DFT results

Crystal & Space group & Theory & Remark & Energy of mixing from HfPtSi and TaPtSi in the Pnma structure [meV/atom] \\
\hline
HfTaPt$_2$Si$_2$ & Pmn2$_1$, orthorhombic & AM05 & doubtful: it includes the strain energy of another functional's geometry & 4.967 \\